Task: estimate the optB88-vdW result for CaAl$_{2}$Se$_{4}$ (I422).
Answer: ΔE$_{f}$ -1.3 eV/atom

Task: estimate the PBEsol result for MgMoCu2 (P4/mmm).
Answer: ΔE$_{f}$ 0.1 eV/atom

Q: What does r2SCAN give for RuTi$_{3}$CN (Amm2)?
A: The ΔE$_{f}$ is -0.8 eV/atom.

Q: What does PET-MAD-S 1.6 (machine-learned potential) give for PdZr$_{2}$ (I4/mcm)?
A: The ΔE$_{f}$ is -0.5 eV/atom.

Q: What does r²SCAN+D4 give for La3Au (P4/mmm)?
A: The ΔE$_{f}$ is -0.4 eV/atom.

Task: estimate the PET-MAD-S 1.6 (machine-learned potential) result for ordered Ba$_{0.375}$Sr$_{0.625}$Ge$_{2}$ (Pm).
Answer: ΔE$_{f}$ -0.5 eV/atom

Q: What does HSE06 give for ZrTi$_{3}$Pb$_{2}$O$_{4}$ (Amm2)?
A: The ΔE$_{f}$ is -2.0 eV/atom.

Q: What does PBEsol give for Ag$_{2}$LiAsSe$_{4}$ (I$\bar{4}$)?
A: The ΔE$_{f}$ is -0.2 eV/atom.

Task: estimate the PET-OMat-S (machine-learned potential) result for LiBaInBi$_{2}$ (I$\bar{4}$m2).
Answer: ΔE$_{f}$ -0.5 eV/atom

Task: estimate the PBEsol result for Ca$_{4}$Pd$_{4}$LiZn (C2/m).
Answer: ΔE$_{f}$ -0.6 eV/atom

Task: estimate the PBEsol result for ordered Cd$_{0.25}$Zn$_{0.75}$Se (P$\bar{4}$m2).
Answer: ΔE$_{f}$ -0.6 eV/atom

Q: What does HSE06 give for ordered GaAs$_{0.25}$Sb$_{0.75}$ (Pmm2)?
A: The ΔE$_{f}$ is -0.3 eV/atom.

Q: What does PBEsol give for Zn$_{2}$TiGeO$_{6}$ (R3)?
A: The ΔE$_{f}$ is -2.0 eV/atom.

Q: What does PET-OMat-S (machine-learned potential) give for Sc$_{2}$SbTe (R$\bar{3}$m)?
A: The ΔE$_{f}$ is -1.1 eV/atom.

Task: estimate the r2SCAN result for FrCdCl3 (Pm-3m).
Answer: ΔE$_{f}$ -1.8 eV/atom

Task: estimate the PBEsol result for Sr$_{2}$CaSnTe$_{2}$Se$_{2}$ (P2/m).
Answer: ΔE$_{f}$ -1.4 eV/atom